YRh2GaSi (space group P4/nmm); r2SCAN; unit cell dimension a: 4.085 Å; lattice parameter c: 10.14 Å; volumetric mass density: 7.702 g/cm3; average nearest-neighbor distance: 2.537 Å; minimum atomic pair distance r_min: 2.340 Å
CaSn2Br6 (space group C2/m), Ga at the Sn position (GaSn), 1 of 6 replaced; rVV10; unit cell dimension a: 14.52 Å; lattice parameter b: 4.282 Å; lattice parameter c: 9.705 Å; average distance from the dopant site to its 6 nearest neighbors: 2.862 Å; lattice volume change on a per-atom basis: -1.932 %